DFT results

Task: estimate the r²SCAN+rVV10 result for a (110)-oriented surface of TiPdNiSn in #216 (6.6 Å film).
Answer: surface formation energy 1.68 J/m^2

Task: estimate the vdW-DF-C09 result for a (010)-oriented surface of AlCu in #11 (6.0 Å film).
Answer: surface formation energy 1.81 J/m^2

Q: What does HISS give for a (101)-oriented surface of Sc3Pt2In in #123 (12.6 Å film) (remark: doubtful: it includes the strain energy of another functional's geometry)?
A: The surface formation energy is 1.50 J/m^2.

Task: estimate the hybrid DFT (HSE06) result for a (10-10)-oriented surface of Hf3IrAu2Al3 in #189 (5.8 Å film) (remark: doubtful: it includes the strain energy of another functional's geometry).
Answer: surface formation energy 2.10 J/m^2

Task: estimate the PET-MAD-S 1.6 (machine-learned potential) result for a (10-10)-oriented surface of Sc2ZrAl6 in #191 (13.3 Å film).
Answer: surface formation energy 1.32 J/m^2

Task: estimate the vdW-DF2 result for a (010)-oriented surface of CoCuInBi in #26 (16.4 Å film) (remark: doubtful: it includes the strain energy of another functional's geometry).
Answer: surface formation energy 0.07 J/m^2

Task: estimate the WC result for a (10-10)-oriented surface of Y6RuSb2 in #189 (7.0 Å film) (remark: doubtful: it includes the strain energy of another functional's geometry).
Answer: surface formation energy 1.08 J/m^2

Q: What does HSE12s give for a (11-20)-oriented surface of La6Co2Pd in #162 (10.4 Å film) (remark: doubtful: it includes the strain energy of another functional's geometry)?
A: The surface formation energy is 0.79 J/m^2.

Task: estimate the PET-MAD-S 1.6 (machine-learned potential) result for a (10-10)-oriented surface of Sc6PtTe2 in #189 (20.1 Å film).
Answer: surface formation energy 0.91 J/m^2

Q: What does DFT (r2SCAN) give for the (100) surface of Cs2AgAuCl2Br4 in I4/mmm (15.1 Å film)?
A: The surface formation energy is 0.16 J/m^2.

Task: estimate the DFT (r2SCAN) result for a (010)-oriented surface of Fe4Ni5 in #71 (13.2 Å film) (remark: doubtful: a label or description may not fit the structure that was computed).
Answer: surface formation energy 2.59 J/m^2

Task: estimate the MS0 result for the (110) surface of Ca2Au3Al4Si2 in Cmmm (8.1 Å film) (remark: doubtful: it includes the strain energy of another functional's geometry).
Answer: surface formation energy 1.14 J/m^2

Q: What does DFT (r2SCAN) give for a (0001)-oriented surface of Co2Sn3 in #194 (12.6 Å film)?
A: The surface formation energy is 0.81 J/m^2.

Task: estimate the SOGGA result for a (11-20)-oriented surface of YZnAsO in #166 (5.9 Å film) (remark: doubtful: it includes the strain energy of another functional's geometry).
Answer: surface formation energy 0.93 J/m^2

Q: What does DFT (r2SCAN) give for a (10-10)-oriented surface of KCrS2 in #164 (12.4 Å film)?
A: The surface formation energy is 0.49 J/m^2.

Q: What does N12 give for a (001)-oriented surface of SrLa5In6 in #71 (8.3 Å film) (remark: doubtful: it includes the strain energy of another functional's geometry)?
A: The surface formation energy is 0.88 J/m^2.